DFT results

At the DFT-PBEsol level, spinel Ge₃N₄ shows a mean electronic dielectric constant ε∞ of 7.066.